First-principles data

According to rVV10, Se substituting for Te in Hf3Te2 (space group I4/mmm) (1 in 10) has a near-Fermi-level density of states (DOS, window half-width ≈ 0.4 eV) of 0.635 states/eV per atom.